Computed values

At the rev-vdW-DF2 level, dissociation of adsorbed CH$_{3}$C into CH$_{2}$C* and H* on Al-terminated RuAl(100) (remark: not checked against measurements) shows an energy of reaction with all species adsorbed separately of 0.16 eV.
According to RPBE//rev-vdW-DF2, the reaction Ru(CH3)Cp(CO)2* → Ru(CH2)Cp(CO)2* + H* on Ru(0001) (remark: this method puts whole depositions too far uphill) has an energy of reaction with all species adsorbed separately of -0.60 eV.
At the optB88-vdW//rev-vdW-DF2 level, the reaction Ta(N(CH3)2)2(NH2)* + H* → Ta(N(CH3)2)(NH2)* + HN(CH3)2* on N-terminated ε-TaN(10-11) (remark: this method puts whole depositions too far uphill) shows an energy of reaction with all species adsorbed separately of 0.57 eV.
At the rev-vdW-DF2//r2SCAN+rVV10 level, the reaction OH* + CF3COOH → O2CCF3* + H2O (surface group's replacement) on hexagonal wurtzite ZnO(0001) surface hydroxylated with 5.6 bridge-bonded OH per nm² (1.08 nm² slab cell) (remark: not checked against measurements; the polar slab has an unscreened field; the product isn't quite the equation's) shows a reaction energy from separated reactants to separated products of -1.06 eV, a reaction energy from separated reactants to adsorbed products, before desorption of -1.96 eV and a ΔE$_{des}$ of the gaseous product of 0.90 eV.
According to r2SCAN+rVV10//rev-vdW-DF2, dissociation of adsorbed W(CO) into W* and CO* on W(110) (remark: this method puts whole depositions too far uphill) has an energy of reaction with all species adsorbed separately of 0.00 eV.
At the optB88-vdW//rev-vdW-DF2 level, the decomposition CH$_{3}$NH* → CH$_{2}$NH* + H* over Ni-terminated δ-Ni$_{2}$Si(100), indexed with b < a < c (remark: not checked against measurements) shows an energy of reaction with all species adsorbed separately of 0.62 eV.
At the r2SCAN+rVV10//rev-vdW-DF2 level, SiH$_{2}$N(CH$_{3}$)$_{2}$* → N(CH$_{3}$)$_{2}$* + SiH$_{2}$* on Mo(111) (remark: not checked against measurements) shows an energy of reaction with all species adsorbed separately of -0.13 eV.
According to RPBE//r2SCAN+rVV10, the etch step *ReCl3 + *Cl → ReCl4(g) (the Re is an adatom, and takes Cl from the terrace) on (0001) surface of rhenium carrying 1.0 Cl per nm² on the terrace (lateral cell area of 1.05 nm²) (remark: not checked against measurements; the open-shell product is less sure) has an energy of reaction with the products at infinite separation of 3.69 eV and an energy change on desorption of the gaseous product of 3.01 eV.